Within HSE06, Mg2BiSbO6 in R-3 is found to have a calculated lowest direct bandgap of 3.927 eV.

Within HSE06, RbBrF2 in P63/mmc (+2% biaxial strain in the (0001) plane, other dimensions held) is found to have a calculated lowest direct bandgap of 4.653 eV, a strain energy of 1.929 meV atom⁻¹ and an average of the two in-plane principal stresses (tension taken as positive) of 0.524 GPa.